Computed values

the Σ43 (761)[-111] symmetric tilt grain boundary in fcc Rh / PBEsol + Landauer transport (remark: the same calculation in r2SCAN missed its lab check; a lower structure may exist; may depend on the cell's size) / specific resistance 0.282 fΩ m² / mean electron reflection probability 39.4 % / Landauer conductance per area 1.396 ×10¹⁵ S/m²
the asymmetric 26.5° grain boundary (7 -12 4)/(-13 -6 2) (Σ19) in CsCl-type RuAl / LAK + Landauer transport (remark: the same calculation in r2SCAN missed its lab check on pure metals' clean boundaries; a form of nearly equal energy has another resistance) / specific resistance 1.40 fΩ m² / mean electron reflection probability (incident from the (7 -12 4) grain) 65.5 % / mean electron reflection probability (incident from the (-13 -6 2) grain) 64.9 % / Landauer conductance per area 0.4664 ×10¹⁵ S/m²
Σ15 (5-12)[11-2] symmetric tilt grain boundary in fcc Ag / r2SCAN + Landauer transport (remark: this method missed its lab check) / specific resistance 0.124 fΩ m² / mean electron reflection probability 9.85 % / Landauer conductance per area 0.7929 ×10¹⁵ S/m²
hcp Re bicrystal boundary of symmetric tilt type, GB plane (11-24), tilt axis [1-100] / PBEsol + SOC + Landauer transport (remark: the same calculation in r2SCAN missed its lab check) / specific resistance 1.37 fΩ m² / mean electron reflection probability 57.7 % / Landauer conductance per area 0.4224 ×10¹⁵ S/m²
Σ15 (5-12)[11-2] symmetric tilt grain boundary in fcc Au / LAK + Landauer transport (remark: the same calculation in r2SCAN missed its lab check) / specific resistance 0.202 fΩ m² / mean electron reflection probability 15.2 % / Landauer conductance per area 0.7504 ×10¹⁵ S/m²
Σ49 (9-14)[11-2] symmetric tilt grain boundary in bcc W / PBEsol + Landauer transport (remark: the same calculation in r2SCAN missed its lab check) / specific resistance 1.51 fΩ m² / mean electron reflection probability 58.6 % / Landauer conductance per area 0.3887 ×10¹⁵ S/m²
Σ3 [1-10] (22-1)/(001) asymmetric tilt boundary in fcc iridium / LAK + Landauer transport (remark: the same calculation in r2SCAN missed its lab check) / specific resistance 0.505 fΩ m² / mean electron reflection probability (incident from the (22-1) grain) 48.9 % / mean electron reflection probability (incident from the (001) grain) 50.6 % / Landauer conductance per area 0.9853 ×10¹⁵ S/m²
contact between two (111) faces of Al$_3$Sc in the L12 structure with 3.5 chlorine atoms per square nanometer in between, stacking from bottom to top, close-packed rows parallel, leads aligned / LAK + Landauer transport (remark: the same calculation in r2SCAN missed its lab check on sharp joins of pure metals; an idealized interface) / specific resistance 1.60 fΩ m² / mean electron reflection probability 46.4 % / Landauer conductance per area 0.2895 ×10¹⁵ S/m²
Σ13 (431)[-111] symmetric tilt grain boundary in CsCl-type NiAl / r2SCAN + Landauer transport (remark: this method missed its lab check on pure metals' clean boundaries) / specific resistance 0.856 fΩ m² / mean electron reflection probability 47.2 % / Landauer conductance per area 0.5508 ×10¹⁵ S/m²
the (31-41) twin boundary in hcp Ru / r2SCAN + Landauer transport (remark: this method missed its lab check) / specific resistance 0.818 fΩ m² / mean electron reflection probability 54.8 % / Landauer conductance per area 0.6704 ×10¹⁵ S/m²
7 atomic layers of N-terminated rocksalt TaN(111) between CsCl-type RhAl(110) leads, bottom-up layer order, 8:12:8 surface meshes in the common cell, largest strain 2.9%, in-plane misorientation of close-packed rows 7° between layers 1 and 2 and 7° between layers 2 and 3 / LAK + Landauer transport (remark: the same calculation in r2SCAN missed its lab check on sharp joins of pure metals; an idealized interface; a layer is distorted or partly rebuilt) / specific resistance 17.2 fΩ m² / mean electron reflection probability 86.9 % / Landauer conductance per area 0.05048 ×10¹⁵ S/m²
the Σ27 (552)[1-10] symmetric tilt grain boundary in fcc Al / LAK + Landauer transport (remark: the same calculation in r2SCAN missed its lab check) / specific resistance 0.455 fΩ m² / mean electron reflection probability 38.1 % / Landauer conductance per area 0.8358 ×10¹⁵ S/m²